Simulation summary

| crystal | space group | case | functional | result |
|---|---|---|---|---|
| AuTl8 | I4/mmm | (301) surface | PBEsol | surface formation energy 0.32 J/m2 |
| V$_2$Ni$_2$PbO$_8$ | I4$_1$cd | - | r²SCANh | volume per atom 12.0 Å³/atom |